Computed values

the reaction Hf(cyclo[CCHCHCHCH])CpCl2* → HfCpCl2* + cyclo[CCHCHCHCH]* on Hf/N-terminated HfN(100) by r²SCAN+rVV10//rev-vdW-DF2 (remark: this method puts whole depositions too far uphill) -> reaction energy (each species adsorbed separately) 0.52 eV
hydroxylated In$_2$O$_3$(111) (bixbyite) carrying 3.4 bridging OH groups per nm², etch step *In + *OH + HF(g) + NH3(g) → *In-F + H2O(g) + NH3(g) (HF turning OH into H2O, with NH3 as the proton's relay), 1.78 nm² surface cell by r²SCAN+rVV10 -> length of the new In-F bond in the product 2.36 Å
HfZrO4 (Cmmm), interstitial Co by DD-RSH-CAM (remark: a lower state may be missing; less sure for a partly filled d or f shell; this method missed its lab check) -> transition level above valence band (+3/+2) 2.02 eV, transition level below conduction band (+3/+2) 4.50 eV, transition level above valence band (+2/+1) 5.03 eV, transition level below conduction band (+2/+1) 1.49 eV, transition level above valence band (+1/-1) 6.09 eV, transition level below conduction band (+1/-1) 0.43 eV
α-cristobalite SiO$_2$(101) surface with a coverage of 4.9 F/nm², etch step (*O)2SiF2 + HF(g) + NH3(g) → (*O)SiF3 + *OH + NH3(g) (HF breaking the Si-O back bond, with NH3 as the proton's relay; once the site has reacted with 1 HF), 1.63 nm² surface cell by RPBE//r²SCAN+rVV10 (remark: r2SCAN+rVV10 missed its lab check on barriers; a barrierless path may exist; a higher saddle may lie on the way; the saddle covers only a later part of the step; the saddle covers only part of the step) -> reverse barrier (from the adsorbed products) 0.28 eV
Si (silicon) (#227), Zn replacing Si at the 90° Lomer dislocation, Burgers vector 1/2⟨110⟩, line along ⟨110⟩, glide plane (001), core structure: 5/7 ring, one defect per 15.4 Å of line by dielectric-dependent r²SCAN hybrid on r²SCAN geometries (remark: the same calculation in r2SCAN missed its lab check; may be much too strong, as the cell's other dislocations add to the shear; the crystal between the cell's cores is strongly sheared) -> binding energy to the dislocation (positive if they attract, Fermi level at mid-gap, charge -2 at the core and -1 in the bulk) 1.21 eV
non-crystalline Ga-Zn oxide of metal composition Ga:Zn = 1:2, H on metal at an O vacancy holding one H (charge -1; with two electrons trapped on metals) by HSE06 on r²SCAN geometries (remark: such values missed their lab check, which had only other elements; a learned potential made the glass; some sites may ionize in a larger cell; some sites include a lasting rearrangement of the glass; most sites are probably less stable than at charge +1) -> size of the quadrupole coupling C_Q of ²H (mean over the 3 sites where it's bonded to 1 Zn) 0.071 MHz, size of the quadrupole coupling C_Q of ²H (mean over the 9 sites where it's bonded to 2 Zn) 0.058 MHz
cubic Sc2O3 (Ia-3), interstitial P, in the lowest form on its migration path by r²SCAN (remark: a rival form or path lies close; not checked against measurements) -> relaxation volume (charge -1, Fermi level at the valence band top) 17.8 Å³, relaxation volume (charge -1, Fermi level at the conduction band bottom) 16.5 Å³
MgO (Fm-3m), Na on Mg's site next to a vacancy of Mg, charge 0, spin 3/2, about Cs symmetry, nucleus: O with 6 Mg at 2.09 to 2.16 Å, 2.77 Å from the atom with the most spin by DD-PBE0 on HSE06 geometries -> isotropic ¹⁷O hyperfine coupling a -3.71 MHz, axial ¹⁷O hyperfine coupling b (A∥ = a + 2b) -3.64 MHz, quadrupole coupling eQVzz/h of ¹⁷O -1.20 MHz, net spin on the atom (in its Voronoi cell) 0.061 electrons
a single S adatom on W(100) by transition-state theory on RPBE with r²SCAN+rVV10's prefactor (remark: the same calculation in r2SCAN+rVV10 missed its lab check on barriers) -> rate per path of hopping in the second easiest direction (25 °C) 88 s⁻¹, rate per path of hopping in the second easiest direction (100 °C) 13000 s⁻¹, rate per path of hopping in the second easiest direction (250 °C) 3.8e+06 s⁻¹, rate per path of hopping in the second easiest direction (400 °C) 8.9e+07 s⁻¹
clean Si(001)-2×1, reaction AsH3(g) → AsH2* + H* (dissociative adsorption; AsH2 goes to the As atom and H to the Si atom) at the two atoms of one dimer (bare Si and bare As), 2.36 nm² cell by r²SCAN+rVV10 (remark: not checked against measurements) -> reaction energy (from the separated reactants to the product) -1.36 eV
non-crystalline In-Zn oxide of metal composition In:Zn = 1:5, In atom (bonded to 5 O; 3.34 Å from the defect) at an O vacancy (charge +2; the missing O was bonded to 1 In and 3 Zn; nearest metals Zn at 1.7 Å, Zn at 1.9 Å, Zn at 2.5 Å, In at 2.7 Å and Zn at 3.3 Å) by r²SCAN (remark: not checked against measurements; a learned potential made the glass; includes a lasting rearrangement of the glass; without the cell's charged background, about 0.2 eV higher per unit of positive charge; with the core hole its sign may differ) -> initial-state In 1s binding-energy shift (relative to its element's mean in the defect-free film) 0.06 eV, initial-state In 1s binding-energy shift (relative to the same atom without the defect) 0.10 eV
clean hexagonal La$_2$O$_3$(0001) after uptake of 11.6 HBr/nm², 1.20 nm² surface cell by r²SCAN+rVV10 (remark: a rebuilt layer, which a real surface needn't reach) -> shift of the vacuum level from the unmodified surface (against the potential deep in the slab) 2.05 eV
parallel two-layer GaSe with the top layer sliding from BccB to CaaC over an AbbA bottom layer, anion sites in capitals, lowest plane first, at a biaxial strain of -4% by rev-vdW-DF2 (remark: not checked against measurements; sensitive to the choice of valence shells) -> energy of a shear domain wall (Frenkel-Kontorova model) 0.644 eV/nm, energy of a tensile domain wall (Frenkel-Kontorova model) 1.079 eV/nm, width of a tensile domain wall (Frenkel-Kontorova model) 8.07 nm
yttrium at the coincidence-lattice interface between the (110) face of Mo and the (001) face of TiN, most open Mo site, solute density 1/0.84 nm⁻², coincidence cell 12:10, twist 26.2°, ε(TiN) = -1.9%, -4.1% by r²SCAN (remark: not checked against measurements; an idealized interface, with no sites tried inside the TiN) -> segregation energy from a substitutional site in bulk Mo (negative if bound) -1.61 eV
amorphous In-Ga oxide (In:Ga = 1:5), O atom (neighbours Ga at 1.86 Å (which has 5 O), Ga at 1.89 Å (5 O), In at 2.11 Å (6 O)), defect-free, quenched sample 4, 1 eV broadening, energy scale calibrated to ZnO's measured peak by LAK with a full core hole on r²SCAN geometries (remark: not checked against measurements; a learned potential made the glass) -> peak cross-section of the O K-edge absorption (1st of 2 peaks) 1.16 Mb, peak cross-section of the O K-edge absorption (2nd of 2 peaks) 0.93 Mb
amorphous In-Ga-Zn oxide (In:Ga:Zn = 1:2:1), In atom (bonded to 6 O; 3.88 Å from the defect) at an O vacancy holding one H (charge +1; as H on metal; the missing O was bonded to 1 In and 2 Ga; nearest metals Ga at 1.7 Å, In at 2.7 Å, Ga at 2.9 Å, Ga at 3.0 Å and Zn at 3.1 Å) by r²SCAN (remark: not checked against measurements; a learned potential made the glass; without the cell's charged background, about 0.2 eV higher per unit of positive charge; with the core hole its sign may differ) -> initial-state In 1s binding-energy shift (relative to its element's mean in the defect-free film) -0.51 eV, initial-state In 1s binding-energy shift (relative to the same atom without the defect) 0.15 eV